Calculated properties

With harmonic transition-state theory on r²SCAN+rVV10//rev-vdW-DF2, we obtain for Al(CH₃)₂* dissociation into Al(CH₃)* and CH₃* on the Al/Ru-terminated RuAl(110) surface (remark: the same calculation in rev-vdW-DF2 missed its lab check on barriers; no saddle, as the path falls straight to the products; the slab's lower magnetic state isn't used) a log10 of the forward rate coefficient in s⁻¹ at 200 °C of 12.2, a log10 of the forward rate coefficient in s⁻¹ at 300 °C of 12.2, a log10 of the forward rate coefficient in s⁻¹ at 400 °C of 12.2 and a log10 of the reverse rate constant in s⁻¹ at 300 °C, per site at unit coverages of 9.9.